Computed values

formula; case; theory; remark; result
wurtzite-type AlN with gadolinium substituted on 41.7% of the cation sites; zero external stress, random alloy modelled by one Al28Gd20N48 SQS, no domain walls; r²SCAN+rVV10; -; "clamped-ion piezoelectric constant e33 -0.60 C/m²; internal-strain part of the piezoelectric constant e33 2.50 C/m²; clamped-ion elastic constant C33 331 GPa"
H_i in a-In-Ga-Sn-O (In:Ga:Sn = 4:1:1); charge state -1, H forms a hydroxyl on an O with one Ga (1.98 Å) and two In neighbours (2.24, 2.40 Å), nearest other O 1.47 Å from H; r2SCAN; "a learned potential made the glass; this method's wavenumbers just missed their lab check"; "harmonic O-H stretch wavenumber 2255 cm-1; O-H bond length 1.043 Å; Bader charge of H 0.62 e"
Ge(110) slab with H atoms on the remaining surface sites; band of the antisymmetric deformation of GeH3 bonded to Ge (2 modes per cell) at the reacting site after the step GeH4(g) → GeH3* + H* (at two bonded surface atoms (bare Ge and bare Ge)), simulation cell of 1.4 nm²; r²SCAN+rVV10; the product may have lower forms; "harmonic wavenumber (intensity-weighted mean) 871 cm-1; harmonic wavenumber with D in place of H 619 cm-1"
amorphous Si3N4 with surface densities of 4.3 NH2 and 4.3 NH per nm²; "reaction N-H* + Ru(EtCp)(NC4H4) → N-Ru(EtCp)* + pyrrole (Ru(EtCp)(NC4H4) = (ethylcyclopentadienyl)(pyrrolyl)ruthenium) at a full inhibitor layer of acetic acid (bound by AcOH + NH2* → C2H3O2* + NH3; 4.3 per nm²), in-plane cell area 1.16 nm², pressure of the gas 10 Pa"; transition-state theory on rev-vdW-DF2//r²SCAN+rVV10; "not checked against measurements; its edge-sharing tetrahedra may be unusually reactive; one patch of a glass that a learned potential made; the slab has a lower form; with estimated vibrations"; "log10 of the net rate per site in s⁻¹, ignoring competing reactions (150 °C) -20.0; log10 of the net rate per site in s⁻¹, ignoring competing reactions (250 °C) -16.5; log10 of the net rate per site in s⁻¹, ignoring competing reactions (350 °C) -14.1"